First-principles data

At the GGA-PBEsol level, Sr2Hf3S8 in C2/m (at 2 GPa) shows a min. optical phonon freq. at Γ (imag. as negative) of 58.67 cm⁻¹, a mean electronic dielectric constant ε_∞ of 6.868 and a long-wavelength index of refraction (isotropic average) of 2.621. At the GGA-PBEsol level, Ga6P2As3Sb in P-4m2 (+2% biaxial strain in the (001) plane) shows a min. optical phonon freq. at Γ (imag. as negative) of 47.24 cm⁻¹. At the PET-OMAD-S (machine-learned potential) level, Sr3SiO in Imma shows a min. optical phonon freq. at Γ (imag. as negative) of 13.71 cm⁻¹. According to r²SCAN, ScPt2Al3 in P6/mmm (fixed YPt2Al3 cell) has a min. optical phonon freq. at Γ (imag. as negative) of 66.19 cm⁻¹.